Computed values

We ran r²SCAN+SOC on WInAl2 (I4/mmm) and found that its volume is 17 Å³ per atom. We ran PET-MAD-S 1.6 (machine-learned potential) on CuIn₂ (R3̄m) and found that its volume is 21 Å³ per atom. When BeCaP₂Sr (Cmc2₁) is calculated with EV93, the hole mass (harmonic mean over directions) is 0.437 m_e. We ran r²SCAN+D4 on Bi₂O₆Te (Ccce) and found that its volume is 14 Å³ per atom.